At the EAM (force field) level, FeCo3Ni2 (P3m1) (remark: without LO-TO splitting) shows a highest-frequency Γ mode without LO–TO splitting of 312 cm-1.

According to r²SCAN, a (001)-oriented film of MoNiB2 (thickness t ≈ 13 Å (ordered-cell indices)) has a WF of 4.54 eV.